Crystal; Space group; Case; Functional; Remark; Result
AgLi₂Ge; #225; -; DFT (PBEsol); -; "electronic density of states near the Fermi level (within about 0.2 eV) 0.293 states/eV per atom; average Fermi velocity 10.09 10⁵ m/s"
β-CuPd; -; -; WC; doubtful; electronic density of states near the Fermi level (within about 0.2 eV) 0.713 states/eV per atom
NbLuSe₆; #6; -; vdW-DF-C09; -; electronic density of states near the Fermi level (within about 0.2 eV) 0.255 states/eV per atom
B2 SiRu; -; (110) slab, 10.3 Å film; DFT (PBEsol); -; electronic density of states near the Fermi level (within about 0.2 eV) 0.356 states/eV per atom
Ag; -; (001) slab, 18.2 Å film; rev-vdW-DF2; -; electronic density of states near the Fermi level (within about 0.2 eV) 0.259 states/eV per atom
NiAs-type TiS; -; (10-10) slab, 8.5 Å film; DFT (r2SCAN); -; electronic density of states near the Fermi level (within about 0.2 eV) 1.063 states/eV per atom
Ru₂LaP₂; #139; (101) slab, 7.5 Å film; DFT (PBE); -; electronic density of states near the Fermi level (within about 0.2 eV) 0.749 states/eV per atom
PdTe₂; -; (10-10) film, about 11 Å thick; DFT (PBE); doubtful; electronic density of states near the Fermi level (within about 0.2 eV) 0.320 states/eV per atom
RuPt; P-6m2; (11-20) surface, 6.8 Å film; DFT (PBEsol); -; electronic density of states near the Fermi level (within about 0.2 eV) 1.494 states/eV per atom
GaZnPtBa; #160; (11-20) slab, 6.6 Å film; DFT (LDA); -; electronic density of states near the Fermi level (within about 0.2 eV) 0.483 states/eV per atom
NbSe2; P63/mmc; -; DFT (LDA); -; electronic density of states near the Fermi level (within about 0.2 eV) 0.834 states/eV per atom
WMoSi4; -; (100) film, about 8 Å thick ({001} on the underlying tetragonal axes), with Ge for the outermost Si; WC; -; electronic density of states near the Fermi level (within about 0.2 eV) 0.600 states/eV per atom